DFT results

1. w-indium(III) nitride, titanium dopant on an indium site (Ti<sub>In</sub>), defect charge of +1: r²SCAN separation between the titanium atom and each of its 4 nearest nitrogen atoms 1.96 Å, spring constant along the Ti–N axis for each of the 4 nearest N atoms 9.2 eV/Å²